Calculated properties

| Formula | System | Theory | Remark | Rise of the HfCl4 (at 44.04 fs) [Å] | Rise of the HfCl4 (at 104.04 fs) [Å] | Rise of the HfCl4 (at 170.04 fs) [Å] | Rise of the HfCl4 (at 254.04 fs) [Å] | Rise of the HfCl4 (at 353.03 fs) [Å] | Rise of the HfCl4 (at 458.03 fs) [Å] |
|---|---|---|---|---|---|---|---|---|---|
| initially bare amorphous HfO2, then modified (O replaced by 2 Cl: 5.0 per nm²) | recoil ejection of HfCl4 from the surface, kick along the outward normal to the group HfCl4 as a whole with ligands that it shared with its neighbours, which has 1 Hf-O, 1 Hf-Cl and 1 Cl-Hf bonds to the surface and whose Hf lies 1.94 Å below the highest atom, 1.19 nm² cell at 0 K, one trajectory after a recoil of 2.581 eV | r2SCAN molecular dynamics | may be off, as the trajectory didn't conserve energy well; a learned potential made the glass | 0.51 | 1.02 | 1.51 | 2.01 | 2.51 | 3.00 |